First-principles data

Formula, Case, Functional, Remark, Result
a free-standing (100) film of 6 cation layers cut from antipolar orthorhombic (Pbca) Hf0.5Zr0.5O2, "indexed on a 10.0 × 5.2 × 5.1 Å cell, Hf and Zr in alternate planes, with 1 H2O taken up on each face per 27 Å² cell", r2SCAN+rVV10, not checked against measurements; sensitive to the arrangement of H; the k-mesh can miss a band edge, average ionization potential of the two surfaces 6.81 eV; electron affinity χ (two-surface average) 2.37 eV; calculated band gap E_g (counting any surface states) 4.44 eV
"β-Ga2O3(001) slab in vacuum (6 cation layers, bulk space group C2/m)", "indexed on a 12.2 × 3.0 × 5.8 Å cell, 2×1 cell, with 1 × (3 O replaced by 2 N) on each face per 37 Å² cell", r2SCAN+rVV10, not checked against measurements; the k-mesh can miss a band edge, average ionization potential of the two surfaces 7.15 eV; electron affinity χ (two-surface average) 5.19 eV; calculated band gap E_g (counting any surface states) 1.96 eV
a free-standing (111) film of 3 cation layers cut from monoclinic (P21/c) HfO2, bare, r2SCAN+rVV10, not checked against measurements; the k-mesh can miss a band edge, average ionization potential of the two surfaces 7.12 eV; electron affinity χ (two-surface average) 2.57 eV; calculated band gap E_g (counting any surface states) 4.55 eV
"substrate-free HfO2 film 6 cation layers thick, cut parallel to the (-111) plane of the monoclinic P21/c crystal", "beryllium doping in the innermost layers, 1 Be in place of Hf plus 1 O vacancy per 44 Å², bare surfaces", one-shot HSE06 on r2SCAN+rVV10 orbitals and geometries, not checked against measurements; the k-mesh can miss a band edge, higher of the two faces' vacuum levels minus the valence band edge energy 7.55 eV; E_vac − E_VBM at the surface with the lower E_vac 7.16 eV; electron affinity (EA) at the higher-vacuum-level face 2.90 eV; electron affinity (EA) on the lower-vacuum-level side 2.51 eV; calculated band gap E_g (counting any surface states) 4.65 eV
"substrate-free ZrO2 film 5 cation layers thick, cut parallel to the (111) plane of the monoclinic P21/c crystal", "biaxially strained by +3%, no adsorbates", r2SCAN+rVV10, the same calculation in HSE06 missed its lab check; the k-mesh can miss a band edge, ionization energy from the bulk VBM averaged over both surfaces 7.02 eV
free-standing rutile (P42/mnm) TiO2(100) slab with 6 cation layers, "(2×2) surface cell of 54 Å², 3 H2O adsorbed per side", one-shot HSE06 on r2SCAN+rVV10 orbitals and geometries, not checked against measurements; sensitive to the arrangement of H; the k-mesh can miss a band edge, average ionization potential of the two surfaces 7.38 eV
"a free-standing (01-12) film of 8 cation layers cut from α (corundum, R-3c) Al2O3", "indexed on a 4.8 × 4.8 × 13.0 Å cell, bare", r2SCAN+rVV10, not checked against measurements; the k-mesh can miss a band edge, average ionization potential of the two surfaces 6.59 eV; electron affinity χ (two-surface average) 1.75 eV; calculated band gap E_g (counting any surface states) 4.84 eV
freestanding ZnO thin film with (10-10) orientation and 4 cation layers derived from the wurtzite structure (P63mc), unpassivated, r2SCAN+rVV10, the same calculation in HSE06 missed its lab check; the k-mesh can miss a band edge, ionization energy from the bulk VBM averaged over both surfaces 6.31 eV